Calculated properties

Task: estimate the HSE12+SOC result for the W-Cu-Al compound WCu₄Al₃ (P4/mmm) (remark: doubtful: it relaxed to a cell whose proportions differ from the given one's by over 8%).
Answer: density of states N(E) averaged over approximately EF ± 0.2 eV 0.116 states/eV per atom

Q: What does r²SCAN give for the W-Ru-Al compound W₂Ru₃Al₃ (P6̄m2) (with the lattice vectors of W₂Ru₃Ir₃)?
A: The density of states N(E) averaged over approximately EF ± 0.2 eV is 0.605 states/eV per atom.

Q: What does LDA+SOC give for Sc2HfInC (P4/mmm) (+1.5% uniaxial strain along [110])?
A: The density of states N(E) averaged over approximately EF ± 0.2 eV is 0.430 states/eV per atom.

Q: What does GGA-PBEsol give for the lead zinc tin telluride Pb₂ZnSnTe₄ (R3̄m)?
A: The density of states N(E) averaged over approximately EF ± 0.2 eV is 0.090 states/eV per atom, the Hill-averaged shear modulus GH is 13.59 GPa, the aggregate Young's modulus Y (VRH) is 37.30 GPa, the C11 is 61.95 GPa, the C12 is 43.34 GPa and the C13 is 39.43 GPa.

Q: What does r²SCAN give for Ca3Pt2Au (P4/mmm)?
A: The density of states N(E) averaged over approximately EF ± 0.2 eV is 0.338 states/eV per atom.

Q: What does DFT-LDA give for MoSi2-type PdTi₂?
A: The density of states N(E) averaged over approximately EF ± 0.2 eV is 0.607 states/eV per atom and the average Fermi velocity is 4.191 10⁵ m/s.

Task: estimate the DFT-LDA result for the Ti-Co-Ir-Al compound TiCoIrAl (Pmmm) (with the lattice vectors of TiCoNiAl).
Answer: density of states N(E) averaged over approximately EF ± 0.2 eV 0.770 states/eV per atom, average Fermi velocity 3.049 10⁵ m/s and largest local spin magnetic moment μ_spin 0.000 μB

Task: estimate the r²SCAN result for ScPdGe (P-62m).
Answer: density of states N(E) averaged over approximately EF ± 0.2 eV 0.536 states/eV per atom

Task: estimate the GGA-PBEsol result for FeGaSi (F-43m).
Answer: density of states N(E) averaged over approximately EF ± 0.2 eV 0.777 states/eV per atom, average Fermi velocity 4.432 10⁵ m/s, Hill-averaged shear modulus GH 42.71 GPa, aggregate Young's modulus Y (VRH) 117.4 GPa, C11 207.2 GPa and C12 131.1 GPa

Task: estimate the DFT-LDA result for the Nb-Cr compound Nb₅Cr (Cmmm) (remark: doubtful: the average over energy may be far from the value at the Fermi level itself, and can even change the other way).
Answer: density of states N(E) averaged over approximately EF ± 0.2 eV 1.261 states/eV per atom

Q: What does MS0 give for the Pt-Ni-Cu compound Pt₃Ni₂Cu (P4/mmm)?
A: The density of states N(E) averaged over approximately EF ± 0.2 eV is 0.640 states/eV per atom, the spin polarization around the Fermi energy is -40.64 % and the largest local spin magnetic moment μ_spin is 1.094 μB.

Q: What does r²SCAN give for molybdenum tetraphosphide (C2/c)?
A: The density of states N(E) averaged over approximately EF ± 0.2 eV is 0.065 states/eV per atom.

Task: estimate the DFT-LDA result for dicobalt nitride (Pnnm) ([010], [100] shear strain component = +3.6%).
Answer: density of states N(E) averaged over approximately EF ± 0.2 eV 0.864 states/eV per atom

Q: What does GGA-PBEsol give for Ga₂InSbAs₄ (Pmm2)?
A: The density of states N(E) averaged over approximately EF ± 0.2 eV is 0.326 states/eV per atom.

Task: estimate the GGA-PBEsol result for NiSr₂O₂F₂ (I4/mmm).
Answer: density of states N(E) averaged over approximately EF ± 0.2 eV 0.424 states/eV per atom, spin polarization around the Fermi energy -66.32 %, Hill-averaged shear modulus GH 47.66 GPa, aggregate Young's modulus Y (VRH) 123.8 GPa, C11 158.6 GPa and C12 105.4 GPa

Q: What does GGA-PBEsol give for Zr2WSi2 (P4/mbm)?
A: The density of states N(E) averaged over approximately EF ± 0.2 eV is 0.334 states/eV per atom, the Hill-averaged shear modulus GH is 121.3 GPa, the aggregate Young's modulus Y (VRH) is 298.2 GPa, the C11 is 349.6 GPa, the C12 is 119.0 GPa and the C13 is 117.2 GPa.

Task: estimate the WC result for the Ti-Ta-Zn compound Ti₃TaZn₂ (P3̄m1) (with the lattice vectors of Ti₃TaSn₂).
Answer: density of states N(E) averaged over approximately EF ± 0.2 eV 1.445 states/eV per atom

Task: estimate the r2SCAN+SOC result for the platinum telluride Pt₂Te (P6₃/mmc).
Answer: density of states N(E) averaged over approximately EF ± 0.2 eV 0.476 states/eV per atom

Task: estimate the HSE result for L12 TaRh3 (Pm-3m) (-2.4% uniaxial strain along [110]).
Answer: density of states N(E) averaged over approximately EF ± 0.2 eV 0.333 states/eV per atom, average Fermi velocity 7.071 10⁵ m/s, strain energy Es 12.90 meV/atom and uniaxial stress σ (positive in tension) -12.40 GPa

Task: estimate the GGA-PBEsol result for the zirconium titanium lead oxide ZrTiPbO₂ (Cmcm).
Answer: density of states N(E) averaged over approximately EF ± 0.2 eV 0.645 states/eV per atom, spin polarization around the Fermi energy 31.57 % and largest local spin magnetic moment μ_spin 0.433 μB

Task: estimate the SCAN result for the platinum silicide Pt₃Si (Pm3̄m).
Answer: density of states N(E) averaged over approximately EF ± 0.2 eV 0.342 states/eV per atom and average Fermi velocity 3.721 10⁵ m/s

Task: estimate the WC result for the Ru-Al compound Ru₇Al (P6̄m2).
Answer: density of states N(E) averaged over approximately EF ± 0.2 eV 0.779 states/eV per atom

Q: What does GGA-PBEsol give for Ni3Sn (I4/mmm) (-3% biaxial strain in the (110) plane, other dimensions held)?
A: The density of states N(E) averaged over approximately EF ± 0.2 eV is 0.573 states/eV per atom, the average Fermi velocity is 4.369 10⁵ m/s, the strain energy Es is 32.71 meV/atom and the mean biaxial stress (tension positive) is -15.22 GPa.

Q: What does HSE give for the V-Ru-Ga compound VRuGa (I4mm)?
A: The density of states N(E) averaged over approximately EF ± 0.2 eV is 0.280 states/eV per atom and the average Fermi velocity is 4.373 10⁵ m/s.

Q: What does HSEsol give for orthorhombic IrV (-1% strain applied along the [100] axis)?
A: The density of states N(E) averaged over approximately EF ± 0.2 eV is 0.149 states/eV per atom, the strain energy Es is 1.919 meV/atom and the uniaxial stress σ (positive in tension) is -4.762 GPa.

Task: estimate the r2SCAN-L result for CsCl-type MnNi.
Answer: density of states N(E) averaged over approximately EF ± 0.2 eV 0.717 states/eV per atom, average Fermi velocity 3.312 10⁵ m/s, spin polarization around the Fermi energy -56.54 % and largest local spin magnetic moment μ_spin 3.697 μB

Q: What does GGA-PBEsol give for the lead tin arsenide PbSnAs₂ (I4̄2d) (with the lattice vectors of CdSnAs₂)?
A: The density of states N(E) averaged over approximately EF ± 0.2 eV is 0.466 states/eV per atom.

Q: What does DFT-LDA give for Ga₂InAsSb₂ (P3m1) (-1.2% isotropic strain within the (0001) plane)?
A: The density of states N(E) averaged over approximately EF ± 0.2 eV is 0.090 states/eV per atom, the strain energy Es is 3.027 meV/atom and the mean biaxial stress (tension positive) is -1.405 GPa.

Task: estimate the GGA-PBEsol result for MgAuZn2Se4 (I-42m) (+1.2% biaxial strain in the (001) plane).
Answer: density of states N(E) averaged over approximately EF ± 0.2 eV 0.619 states/eV per atom, strain energy Es 1.032 meV/atom and mean biaxial stress (tension positive) 0.509 GPa

Q: What does r2SCAN+SOC give for the Pt-Au-In-Sn compound Pt₃AuInSn (P3m1)?
A: The density of states N(E) averaged over approximately EF ± 0.2 eV is 0.400 states/eV per atom.

Task: estimate the optB88-vdW result for ordered ScSbS₁.₅Te₁.₅ (R3̄m).
Answer: density of states N(E) averaged over approximately EF ± 0.2 eV 0.307 states/eV per atom

Task: estimate the AM05 result for ordered Hf₀.₅Zr₁.₅N (Amm2).
Answer: density of states N(E) averaged over approximately EF ± 0.2 eV 0.485 states/eV per atom